DFT results

crystal	symmetry	method	compression modulus [GPa]
Pb3InO	Pm-3m	DFT (PBEsol)	60